Computed values

At the HSE06 level, Sc₂Ti₂SiGe in Imma, orthorhombic shows a longitudinal sound speed in the polycrystalline material of 6.738 km/s, a polycrystalline transverse sound velocity of 3.877 km/s and an elastic Debye temperature θD of 486.9 K.

At the PBEsol level, CaPbCdO₂ICl in Cm, monoclinic shows a longitudinal sound speed in the polycrystalline material of 3.158 km/s, a polycrystalline transverse sound velocity of 1.684 km/s and an elastic Debye temperature θD of 198.4 K.

At the SevenNet-0 (machine-learned potential) level, In₄AsBi₃ in P-43m, cubic shows a longitudinal sound speed in the polycrystalline material of 2.694 km/s, a polycrystalline transverse sound velocity of 1.240 km/s and an elastic Debye temperature θD of 124.1 K.

At the PBEsol level, Zr₄AgAu₃Zn₄ in Imm2, orthorhombic shows a longitudinal sound speed in the polycrystalline material of 4.404 km/s, a polycrystalline transverse sound velocity of 2.282 km/s and an elastic Debye temperature θD of 294.7 K.

At the HSE06 level, Hf₃Sc₃Ru₄Ga₂ in I4/mmm, tetragonal shows a longitudinal sound speed in the polycrystalline material of 5.305 km/s, a polycrystalline transverse sound velocity of 3.085 km/s and an elastic Debye temperature θD of 394.8 K.

According to PBEsol, quaternary Heusler TiFeCoAl has a longitudinal sound speed in the polycrystalline material of 7.593 km/s, a polycrystalline transverse sound velocity of 4.473 km/s and an elastic Debye temperature θD of 648.4 K.

At the PBEsol level, SrMnRuAs₂ in F222, orthorhombic (remark: not the ground state) shows a longitudinal sound speed in the polycrystalline material of 4.365 km/s, a polycrystalline transverse sound velocity of 2.317 km/s and an elastic Debye temperature θD of 289.8 K.

At the PET-OMat-S (machine-learned potential) level, Zr₃P₄ in I-43d, cubic shows a longitudinal sound speed in the polycrystalline material of 6.147 km/s, a polycrystalline transverse sound velocity of 3.209 km/s and an elastic Debye temperature θD of 411.5 K.

At the PET-OMat-S (machine-learned potential) level, Mo3Sb in Pm-3n shows a longitudinal sound speed in the polycrystalline material of 5.808 km/s, a polycrystalline transverse sound velocity of 3.139 km/s and an elastic Debye temperature θD of 408.4 K.

At the PET-OMat-S (machine-learned potential) level, Ga₄AsPSb₂ in I-4, tetragonal shows a longitudinal sound speed in the polycrystalline material of 4.486 km/s, a polycrystalline transverse sound velocity of 2.654 km/s and an elastic Debye temperature θD of 295.9 K.

At the PET-MAD-S 1.6 (machine-learned potential) level, AgPtSb in F-43m, cubic shows a longitudinal sound speed in the polycrystalline material of 3.588 km/s, a polycrystalline transverse sound velocity of 1.011 km/s and an elastic Debye temperature θD of 124.4 K.

At the MACE-MPA-0 (machine-learned potential) level, ZrNi₃B in Pm-3m, cubic shows a longitudinal sound speed in the polycrystalline material of 5.210 km/s, a polycrystalline transverse sound velocity of 1.993 km/s and an elastic Debye temperature θD of 291.4 K.

According to r²SCAN, In₃YSb₂Te₆ in Cm, monoclinic has a longitudinal sound speed in the polycrystalline material of 2.474 km/s, a polycrystalline transverse sound velocity of 1.424 km/s and an elastic Debye temperature θD of 144.3 K.

At the PBEsol level, Ba3Mn2O5 in Immm (remark: not the ground state) shows a longitudinal sound speed in the polycrystalline material of 5.212 km/s, a polycrystalline transverse sound velocity of 2.906 km/s and an elastic Debye temperature θD of 383.7 K.

According to PBEsol, EuNi₃ in R-3m, rhombohedral has a longitudinal sound speed in the polycrystalline material of 4.162 km/s, a polycrystalline transverse sound velocity of 2.242 km/s and an elastic Debye temperature θD of 293.6 K.

According to PBEsol, Al₄Ga₂Sb₅As in R3, rhombohedral has a longitudinal sound speed in the polycrystalline material of 4.567 km/s, a polycrystalline transverse sound velocity of 2.572 km/s and an elastic Debye temperature θD of 281.3 K.

At the PET-OMAD-S (machine-learned potential) level, MgHfAu₂ in Fm-3m, cubic shows a longitudinal sound speed in the polycrystalline material of 3.624 km/s, a polycrystalline transverse sound velocity of 1.718 km/s and an elastic Debye temperature θD of 219.5 K.

At the PBEsol level, Ti₃Ru₂PtFe₃Al₃ in Imm2, orthorhombic shows a longitudinal sound speed in the polycrystalline material of 6.570 km/s, a polycrystalline transverse sound velocity of 3.631 km/s and an elastic Debye temperature θD of 512.7 K.

At the PBEsol level, MgCdSi2Sb3As in P1 shows a longitudinal sound speed in the polycrystalline material of 4.198 km/s, a polycrystalline transverse sound velocity of 2.214 km/s and an elastic Debye temperature θD of 242.5 K.

At the PET-OMat-S (machine-learned potential) level, half-Heusler TaFeSb in F-43m shows a longitudinal sound speed in the polycrystalline material of 4.942 km/s, a polycrystalline transverse sound velocity of 2.640 km/s and an elastic Debye temperature θD of 337.6 K.

According to PBEsol, SrPdZn₂In in Imm2, orthorhombic has a longitudinal sound speed in the polycrystalline material of 3.591 km/s, a polycrystalline transverse sound velocity of 1.696 km/s and an elastic Debye temperature θD of 205.2 K.

According to HISS, TaRuCoZn in F-43m has a longitudinal sound speed in the polycrystalline material of 5.945 km/s, a polycrystalline transverse sound velocity of 3.378 km/s and an elastic Debye temperature θD of 470.9 K.

According to PBEsol, Mn2PtGe in P4/mmm has a longitudinal sound speed in the polycrystalline material of 4.928 km/s, a polycrystalline transverse sound velocity of 2.609 km/s and an elastic Debye temperature θD of 367.9 K.

At the PBEsol level, Hf₂ZrZn₃Al₆ in C2/m, monoclinic shows a longitudinal sound speed in the polycrystalline material of 5.735 km/s, a polycrystalline transverse sound velocity of 3.493 km/s and an elastic Debye temperature θD of 453.5 K.